Calculated properties

compound; space group; system; functional; remark; result
tetragonal CaIr2Be2; I4/mmm; (101)-oriented surface; r2SCAN; -; surface energy 1.4 J/m2
NaLi3TiTeSe3; Pnma; -; an optimally tuned hybrid (PBE-based, with a spin-orbit correction); -; calculated excess of the least direct gap over the band gap, by the optimally tuned hybrid 0.09 eV
orthorhombic Ti2CuZnSi2; Pmn2_1; (103)-oriented surface; r2SCAN; -; surface energy 1.8 J/m2
tetragonal Mo3Si5; P4/mmm; -; r2SCAN; -; volume 14 Å³/atom
monoclinic TaSeS2; P2_1/m; -; r2SCAN+D4; -; "exfoliation energy 20.6 meV/Å²; exfoliation energy without the dispersion term 6.6 meV/Å²"
monoclinic CoSbTe; P2_1/c; -; r2SCAN; -; bulk modulus 99 GPa
tetragonal Na2CdOsN4; I-42m; -; r2SCAN; -; volume 16 Å³/atom
monoclinic GdAg11GaAs3Se16; Cm; (110)-oriented surface; r2SCAN+rVV10; may be polar; surface energy 0.4 J/m2